Compound; Symmetry; expt.; Theory; Remark; Result
Al₃Ti₂C₄; P6₃/mmc; -; r2SCAN; -; net magnetization 0.0 μB per atom
Mn₄PrSr₃O₁₂; Amm2; -; r2SCAN; -; "volumetric mass density 6.09 g/cm^3; E_hull (compound itself excluded from the hull) 7 meV per atom; electronic DOS g(EF) 0.06 per eV per atom"
anti-CdI2-type Ta₂C; -; formation enthalpy = -197.6 kJ/mol (α, hexagonal, 298 K); r2SCAN+rVV10; -; formation energy per atom -0.7 eV/atom
ZrCl; P3̄m1; -; anisotropic Eliashberg theory in PBEsol; -; superconducting transition temperature from anisotropic Eliashberg theory 10.0 K
MgTeO₄; P2/c; -; AFQMC on cohesion (against r2SCAN); -; AFQMC correction to E_coh -0.05 eV/atom
SrMnI4; I41/a; -; r2SCAN+U+rVV10; -; calculated band-gap energy 3.6 eV
V2CrB2P2; P63/mmc; -; r2SCAN; -; volume per atom 10 Å³/atom
ZnBa₂H₆; Fm3̄m; -; r2SCAN; -; volume per atom 14 Å³/atom
LuLiCs₂I₆; Fm3̄m; -; r2SCAN; -; net magnetization 0.0 μB per atom
Mg2MnCrO6; P1; -; r2SCAN+U; -; "volumetric mass density 4.29 g/cm^3; E_hull (compound itself excluded from the hull) 47 meV per atom"
Lu2ScAu2; P4/mbm; -; LDA; -; formation energy per atom -0.7 eV/atom
RuMnBiO₆; P312; -; r2SCAN; -; volume per atom 12 Å³/atom
In₂CuPtMg₂; C2; -; PBE; -; E_hull (compound itself excluded from the hull) 16 meV per atom
NdSn4Sb4; P-3m1; -; PBEsol; 4f levels left out; calculated band-gap energy 0.0 eV
Ba(OH)Br·2H2O; P4/nmm; -; r2SCAN+rVV10; -; "volumetric mass density 3.75 g/cm^3; E_hull (compound itself excluded from the hull) -15 meV per atom; cohesive energy Ec 3.96 eV/atom"
BeNaSb; P4/nmm; -; HSE06; -; net magnetization 0.0 μB per atom
SnAs₂O₇; C2; -; r2SCANh; -; net magnetization 0.0 μB per atom
SnCsBrCl₂; P4/mbm; -; HSEsol; -; net magnetization 0.0 μB per atom
NiCuSO₅; C2/c; -; a learned potential, which relaxed it where DFT didn't; -; "average atomic volume at the MLIP-relaxed geometry 10.68 Å³/atom; MLIP formation energy of the MLIP-relaxed structure -1.297 eV/atom; energy above the convex hull after relaxation with a machine-learned potential alone 56 meV per atom"
Fe₂YO₄; P2/m; -; r2SCAN+U; -; net magnetization 0.0 μB per atom
PaF₅; I422; PaF5 (tetragonal, I-42d): density = 6.28 g/cm³; r2SCAN+rVV10; -; "volumetric mass density 8.11 g/cm^3; E_hull (compound itself excluded from the hull) 83 meV per atom; cohesive energy Ec 5.79 eV/atom"
Cr₃Mn₂LiO₈; R3m; -; PBE+U; -; volumetric mass density 4.39 g/cm^3
GaMg₃N₃; R3m; -; r2SCAN; -; formation energy per atom -0.8 eV/atom
TaCsTe₃; P6₃/mmc; -; r2SCAN; -; formation energy per atom -0.8 eV/atom
Mo₂NbB₆; P6/mmm; -; r2SCAN; -; "rigidity modulus 112.7 GPa; Young's modulus E 301 GPa"
VAgCs₂Te₄; Fddd; -; PBE; -; "volumetric mass density 4.68 g/cm^3; E_hull (compound itself excluded from the hull) -43 meV per atom; cohesive energy Ec 3.00 eV/atom"
PdCuBa₂O₄; Imma; -; r2SCAN; -; net magnetization 0.0 μB per atom
SnGaLi; P6₃mc; -; r2SCAN; -; net magnetization 0.0 μB per atom
LiAgCrO4; I-4; -; PBE; -; "volumetric mass density 3.60 g/cm^3; E_hull (compound itself excluded from the hull) 5 meV per atom; cohesive energy Ec 4.53 eV/atom"
Ca2FeSbO6; P21/m; -; r2SCAN+U; -; net magnetization 0.0 μB per atom
Na2LiRu2P2; I4/mmm; -; r2SCAN; -; net magnetization 0.0 μB per atom
Bi₂Se₃; Immm; Bi2Se3 (R-3m): formation enthalpy = -140.2 kJ/mol; r2SCAN+rVV10; -; formation energy per atom -0.4 eV/atom